Computed values

Ca2GeO4 in Pnma by DFT-r2SCAN → density 3.56 g/cm3, decomposition energy (negative if stable) -34 meV/atom, cohesive energy 5.55 eV per atom [experimental value: density 3.53 g/cm³ (γ, olivine type)]
CaCu3Cr4O12 in Im-3 by DFT-r2SCAN → density 5.57 g/cm3, decomposition energy (negative if stable) 27 meV/atom, cohesive energy 4.99 eV per atom, total DOS at the Fermi energy 0.58 per eV per atom
RaCl2 in Fm-3m, no spin by rev-vdW-DF2 → density 4.72 g/cm3 [experimental value: RaCl2 (phase not stated): density 4.91 g/cm³ (monoclinic)]
orthorhombic Sr₂Mn₂O₅ in Pbam, orthorhombic by r2SCAN+U → density 5.35 g/cm3, decomposition energy (negative if stable) -23 meV/atom
GdTa4Os5 in P2/m by DFT-r2SCAN → density 18.07 g/cm3, cohesive energy 7.92 eV per atom, total DOS at the Fermi energy 0.59 per eV per atom
double perovskite Sr₂ZnTeO₆ in I4/m, tetragonal by DFT-r2SCAN → density 6.14 g/cm3, decomposition energy (negative if stable) 6 meV/atom, cohesive energy 4.67 eV per atom
cubic Cs₂MnCl₆ in Fm3̄m, cubic by DFT-PBE → density 3.05 g/cm3, decomposition energy (negative if stable) -95 meV/atom, cohesive energy 3.06 eV per atom
orthorhombic Ti₂O₃F₂ in Pbam, orthorhombic by r2SCAN+rVV10 → density 3.72 g/cm3, decomposition energy (negative if stable) 69 meV/atom, cohesive energy 6.31 eV per atom
BaAl2O(BO3)2 in R32 by DFT-r2SCAN → density 3.02 g/cm3, decomposition energy (negative if stable) 13 meV/atom, cohesive energy 6.52 eV per atom
orthorhombic Ca₅Mn₃O₈ in F222, orthorhombic by r2SCAN+U → density 4.03 g/cm3, decomposition energy (negative if stable) 22 meV/atom
monoclinic Y₂Mg₄Ga₂Si in Pm, monoclinic by DFT-r2SCAN → density 3.82 g/cm3, decomposition energy (negative if stable) 30 meV/atom, cohesive energy 3.27 eV per atom, total DOS at the Fermi energy 0.11 per eV per atom
rhombohedral Ti₃NH₄ in R3̄m, rhombohedral by DFT-r2SCAN → density 4.38 g/cm3, decomposition energy (negative if stable) -21 meV/atom, cohesive energy 4.44 eV per atom, total DOS at the Fermi energy 0.38 per eV per atom
orthorhombic LiV₂F₇ in C222₁, orthorhombic by r2SCAN+rVV10 → density 3.67 g/cm3, decomposition energy (negative if stable) 13 meV/atom, cohesive energy 5.05 eV per atom
cubic SrMgHgSn in F4̄3m, cubic by DFT-r2SCAN → density 6.56 g/cm3, decomposition energy (negative if stable) 86 meV/atom, cohesive energy 2.27 eV per atom
GdMn2GeSi in I4mm by DFT-r2SCAN → density 6.92 g/cm3, decomposition energy (negative if stable) 2 meV/atom, cohesive energy 4.40 eV per atom, total DOS at the Fermi energy 0.66 per eV per atom
monoclinic LiAsO₃ in C2/c, monoclinic by r2SCAN+D4 → density 3.79 g/cm3, decomposition energy (negative if stable) 39 meV/atom [experimental value: density 3.66 g/cm³ (single crystal, pycnometry)]